Formula; Symmetry; Theory; Cell volume per atom [Å^3/atom]
trigonal CuZn₅O₆; P3m1, #156; vdW-DF-C09; 11.8